MACE-MPA-0 (machine-learned potential) predicts that Rb2TaNbO6 (Imm2) has an E_form of -2.62 eV per atom. DFT-r2SCAN predicts that C15b MgYNi4 (+2% uniaxial strain along [110], other dimensions held) has a mean NN distance of 2.580 angstrom, a shortest Mg–neighbor distance in the first coordination shell of 2.854 angstrom and a distance from Mg to its farthest first-shell neighbor of 3.034 angstrom. DFT-r2SCAN gives CoAl2 (I4/mmm) (remark: doubtful: differences from other cells or methods may come from unequal k-meshes, smearings or other settings) a C11 of 190.7 GPa, a C12 of 166.5 GPa, a C13 of 121.7 GPa, a C33 of 222.7 GPa and a C44 of 158.6 GPa. optB88-vdW predicts that RhIn3 (Cmcm) (remark: doubtful: it includes the strain energy of another functional's geometry) has a relative total energy (P42/mnm phase taken as zero) of 17.66 meV/atom. DFT-r2SCAN predicts that Ag2SiSe2S (Cmc21) has a calculated E_gap of 1.16 eV. SG4 predicts that InGa4P2As3 (Imm2) (-3% uniaxial strain along [010], other dimensions held) has an orientationally averaged effective hole mass (harmonic average) of 0.295 mₑ. DFT-r2SCAN predicts that TlLi2BiCl6 (R-3) (remark: doubtful) has a unit cell dimension c of 23.00 angstrom. DFT-PBEsol gives Cr3Fe5 (Cmmm) (remark: doubtful) a length of lattice vector a of 6.946 angstrom, a cell length b of 6.958 angstrom, a unit cell dimension c of 3.469 angstrom, a mass per unit volume of 8.621 g cm⁻³, a mean NN distance of 2.440 angstrom and a shortest Cr–neighbor distance in the first coordination shell of 2.429 angstrom. DFT-PBEsol gives LiInGa4Se8 (P-42m) a lowest zone-centre optic mode frequency (negative when imaginary) of 40.61 cm^-1. DFT (LDA) gives Sr5N2Se2 (C2/m) (at 6 GPa) an electron band mass of 0.23 mₑ. DFT-HSE06 gives Rh3Ni3Cu (Cm) (on the lattice of Co3Ni3Cu) a calculated E_gap of 0.00 eV. DFT-r2SCAN gives TaPd12 (Im-3) a lowest zone-centre optic mode frequency (negative when imaginary) of 63.97 cm^-1. PET-MAD-S 1.6 (machine-learned potential) gives ZrTaGeSn (P3m1) a G_Hill of 51.35 GPa, a VRH-averaged elastic modulus E of 135.0 GPa, a C11 of 154.8 GPa, a C12 of 103.3 GPa, a C13 of 104.2 GPa and a C33 of 156.7 GPa. DFT-HSE06 gives Ta2Mo3 (I4/mmm) a bulk modulus B of 254 GPa. WC predicts that CsBe4Sb3 (P4/mmm) has a DOS within ~0.2 eV of EF of 0.046 states/eV per atom. DFT (LDA) predicts that PbSrAsSbO6 (F-43m) has an electron band mass of 0.26 mₑ.